Simulation summary

crystal & symmetry & case & theory & result \\
\hline
Al3 Au4 Ca1 & P4/mmm & on the lattice of CaMg3Au4 & HSE06 & calculated band-gap energy 0.00 eV \\
LaPtSb & P63/mmc & - & HSE06 & calculated band-gap energy 0.00 eV \\
Ag2 Cl6 Pb1 Sr1 & R-3 & - & SG4 & calculated smallest direct gap 3.342 eV \\
W3Te2S4 & P1 & - & rVV10 & calculated band-gap energy 0.81 eV \\
ordered Cd0.75Hg0.25S & P-43m & - & HSE06 & calculated band-gap energy 1.64 eV \\
GaAl2As3 & Cmc21 & - & r2SCAN & minimum optical phonon frequency ω_min at the Γ point (imaginary modes negative) 63.53 1/cm; direction-averaged lattice contribution to the thermal conductivity at 300 K 36.63 W/(m·K); isotropic average of the lattice thermal conductivity tensor at 300 K in the absence of isotopic disorder 37.08 W/(m·K) \\
Hf4BN & Cmmm & - & rev-vdW-DF2 & calculated band-gap energy 0.00 eV \\
Cu2CaCl4 & P-42m & - & HSE06 & calculated smallest direct gap 3.414 eV \\
CuAuCdSiTe4 & I-4 & - & HSE06 & V/N 29.5 Å3/atom \\
calcium fluosilicate & Fm-3m & on the lattice of CaTiF6 & PBEsol & minimum optical phonon frequency ω_min at the Γ point (imaginary modes negative) 87.64 1/cm; average ε∞ 1.785; n_avg (long-wavelength limit, mean over directions) 1.336; extraordinary minus ordinary refractive index 0.000 \\
As2 Bi1 La6 P2 Sb1 & C2/m & - & HSE06 & V/N 31.0 Å3/atom \\
ordered Ge0.2Si0.8C & Imm2 & - & GFN1-xTB (tight binding) & V/N 11.5 Å3/atom \\
Ca1 I1 Na1 Te1 & R3m & - & PBEsol & n_avg (long-wavelength limit, mean over directions) 2.193; extraordinary minus ordinary refractive index -0.095 \\
Ag1 In3 P2 Se2 & P-4m2 & - & PBEsol & elastic constant C44 26.24 GPa; ν (Hill average) 0.343; vL (polycrystal) 4.068 km s⁻¹; isotropic aggregate VS 1.989 km s⁻¹; Debye characteristic temperature from elastic data 223.6 K \\
Al5P2As2Sb & R3m & at 3 GPa & PBEsol & minimum optical phonon frequency ω_min at the Γ point (imaginary modes negative) 41.03 1/cm \\
Cl6 Rb2 Se1 & Fm-3m & - & DD-PBE0 & calculated band-gap energy 4.22 eV \\